First-principles data

r²SCAN gives a neutral In interstitial (Inᵢ) in Sc₃Ru₂In₃ (P31m, trigonal) (24-atom simulation cell, with respect to the elemental phases) a defect formation energy of 1.59 eV.
r²SCAN gives a neutral vacant Ge site (VGe) (site 3 of 3) in ordered Sn₀.₃₇₅Si₀.₁₂₅Ge₀.₅ (Amm2, orthorhombic) (32-atom simulation cell, with respect to the elemental phases) a defect formation energy of 1.82 eV.
LDA gives the (10-10) surface of CrRu2 (P63/mmc) (14.2 Å film) an electron work function of 4.26 eV.
HSE06 predicts that Ba₃Pt₇B₂ (C2/m, monoclinic) has an electronic DOS in a window of about ±0.4 eV centered on the Fermi energy of 0.214 states/eV per atom.
PET-OMAD-S (machine-learned potential) gives Ga₂SiTe (I-42d, tetragonal) a heat of formation of -0.12 eV/atom.
rev-vdW-DF2 gives Hf₂VS₂Se₄ (Cm, monoclinic) a heat of formation of -1.20 eV/atom.
LDA gives the (110) V₄Pt₅Au surface (P4/mmm, tetragonal) (film 7.6 angstroms in thickness) an electron work function of 4.88 eV.
optPBE-vdW gives Ti₆FeCo (C2/m, monoclinic) (remark: doubtful: it includes the strain energy of another functional's geometry) a mixing energy relative to Ti₃Fe and Ti₃Co in the Immm structure of 2.263 meV atom⁻¹.
N12-SX predicts that the (001) IrPTe surface (P2₁/c, monoclinic) (film 12.1 angstroms in thickness) has an IP of 4.88 eV.
PBEsol predicts that Pt substituting for Au in NbAu2 (P6/mmm) (3.12% Pt) has an electronic DOS in a window of about ±0.4 eV centered on the Fermi energy of 0.385 states/eV per atom.
HSE06 gives a Zn atom occupying an In lattice site (ZnIn) (site 2 of 2) in ordered Sc₄.₅In₁.₅N (P-3m1, trigonal) (1 of 6 replaced) an electronic DOS in a window of about ±0.4 eV centered on the Fermi energy of 0.621 states/eV per atom.
r²SCAN predicts that TaRhP (Pnma, orthorhombic) has an electronic DOS in a window of about ±0.4 eV centered on the Fermi energy of 0.541 states/eV per atom.
HISS gives an As atom occupying a Se lattice site (AsSe) in AuGaSe₂ (P4₂/m, tetragonal) (1 of 16 replaced) a calculated HOMO-LUMO gap of 1.842 eV, a cell spin magnetic moment of 1 Bohr magnetons and a maximum atom-resolved spin moment of 0.373 Bohr magnetons.
PBEsol predicts that PdAuIn₂ (P4/mmm, tetragonal) has a heat of formation of -0.31 eV/atom.
r²SCAN+D3(BJ) predicts that a neutral vacant Mo site (VMo) in Nb₂MoRu₉ (P4/mmm, tetragonal) (48-atom host supercell) has an electronic DOS in a window of about ±0.4 eV centered on the Fermi energy of 1.052 states/eV per atom.
HSE06 gives the (10-10) Pd₆SiSb₂ surface (P-62m, hexagonal) (film 12.1 angstroms in thickness) a calculated VBM–CBM gap of 0.00 eV.
SevenNet-l3i5 (machine-learned potential) gives neutral antisite In on the Sb sublattice (InSb) (site 4 of 5) in In₇P₂Sb₅ (Cm, monoclinic) (42-atom simulation cell, with respect to the elemental phases) a defect formation energy of 0.72 eV.
r²SCAN50 predicts that a Sb atom occupying a Te lattice site (SbTe) in KTeOF₃ (P2₁, monoclinic) (1 of 4 replaced) has a calculated HOMO-LUMO gap of 5.684 eV, a cell spin magnetic moment of 1 Bohr magnetons and a maximum atom-resolved spin moment of 0.189 Bohr magnetons.
PBEsol predicts that the (100) AlGa₂N₃ surface (Cmc2₁, orthorhombic) (film 9.5 angstroms in thickness) has a conduction band minimum below the vacuum level of 3.74 eV.
rSCAN predicts that Cu4SiGeTe6 (Cm) (remark: doubtful: it includes the strain energy of another functional's geometry) has a heat of formation of -0.12 eV/atom.
r²SCAN predicts that the (0001) 9R Li surface (R-3m, rhombohedral) (film 14.9 angstroms in thickness) has a mean NN distance of 3.031 Å, a film thickness measured between the outermost atomic centers of 12.54 Å and a minimum nearest-neighbour distance of 3.008 Å.
vdW-DF-cx predicts that a neutral Te vacancy (site 5 of 6) in TaTe3 (P21/m) (32-atom cell, Ta-rich) (remark: doubtful: it includes the strain energy of another functional's geometry) has a defect formation energy of 2.40 eV.
HSE06 predicts that neutral antisite Mo on the Ta sublattice (MoTa) in TaW₅Mo₂ (I4/mmm, tetragonal) (32-atom host supercell) has an electronic DOS in a window of about ±0.4 eV centered on the Fermi energy of 0.334 states/eV per atom.
rVV10 gives an Ag atom occupying a Mo lattice site (AgMo) in hexagonal MoTe₂ (1 of 8 replaced) (remark: doubtful: the moment doesn't fit the electron count, so bands are partly filled on this k-mesh) a cell spin magnetic moment of 0.778 Bohr magnetons and a maximum atom-resolved spin moment of 0.603 Bohr magnetons.
r²SCAN+rVV10 predicts that a Ga atom occupying a Ge lattice site (GaGe) (6-fold site) in Ni₃Ge₂ (P2/c, monoclinic) (1 of 12 replaced) has a substitutional energy of -0.34 eV.
HSE12 gives the (11-20) surface of Y2CN2O2 (P-3m1) (9.2 Å film) (remark: doubtful: it includes the strain energy of another functional's geometry) a specific surface energy of 1.06 J m-2.
MS-PBEl predicts that the (10-11) surface of Rb2HfCl6 (R-3) (11.6 Å film) has an IP of 7.05 eV.
HSE06 gives a Lu atom occupying a Ba lattice site (LuBa) (10-fold site) in BaIrO₃ (C2/c, monoclinic) (1 of 6 replaced) (remark: doubtful: it includes the strain energy of another functional's geometry) a substitutional energy of -1.61 eV.
PET-MAD-S 1.6 (machine-learned potential) gives LiAg₃Hg₂Si₂Se₈ (P1, triclinic) a cell volume per atom of 25.5 Å³ per atom.
r²SCAN predicts that RbAuS₂ (P4/mbm, tetragonal) has a cell volume per atom of 26.8 Å³ per atom.
SevenNet-0+D3(BJ) (machine-learned potential) gives the (101) surface of Ca3Al2O6 (I4/mmm) (7.2 Å film) a specific surface energy of 1.23 J m-2.
PET-OMat-S (machine-learned potential) predicts that a Mn atom occupying a Ti lattice site (MnTi) (15-fold site) in Ti₅Sn₃ (P6₃/mcm, hexagonal) (1 of 20 replaced) has a substitutional energy of 1.19 eV.